First-principles data

SiGeO4 [Cmmm] / DFT-PBE (remark: without LO-TO splitting) / top optical phonon: 846 cm⁻¹